First-principles data

PmMgIn2 (P4/mmm)
functional: r2SCAN+rVV10
crystal density: 6.72 g/cm3
energy relative to the most stable decomposition products: -44 meV atom⁻¹
electronic density of states at the Fermi level N(EF): 0.29 per eV per atom

Sr5Ga6O14 (P21/c)
functional: DFT (r2SCAN)
crystal density: 4.93 g/cm3
energy relative to the most stable decomposition products: 4 meV atom⁻¹
cohesive energy Ec: 5.19 eV/atom

trigonal GaSiO3 (P-31m, no. 162)
functional: DFT (r2SCAN)
first-step mass uptake from ice: 12.4 %

tetragonal CuZnAuSiTe4 (I-4, no. 82)
functional: hybrid DFT (HSE06)
computed bandgap energy: 0.76 eV

rhombohedral ordered CaTe0.25Se0.75 (R3m, no. 160)
functional: r2SCAN+rVV10
modulus of elasticity in shear: 4 GPa
E: 11 GPa

tetragonal Li2Mg3Si2 (P4_2mc, no. 105)
functional: r2SCANh
net magnetic moment μ: 0.00 μB per atom

tetragonal PbTe2 (I4/mcm, no. 140)
functional: r2SCAN+rVV10
remark: only rough, in a semimetal
ωp,mid/ωp,max (principal values): 1

CaMg2F6 (C2/m), (110) surface
functional: DFT (r2SCAN)
specific surface energy: 0.59 J/m2